Calculated properties

Formula & System & Method & Remark & Segregation energy referenced to the identical defect in bulk WSi2 (negative values favor segregation) [eV] \\
\hline
diffusion of the Si vacancy along the coincidence interface of tetragonal WSi2(110) with Si-terminated 3C-SiC(111) & matched at 4:9 surface cells, rotated by 0.2°, SiC strained by -1.7% and -2.5% & RPBE & the same calculation in r2SCAN missed its lab check; an idealized interface & 0.29 \\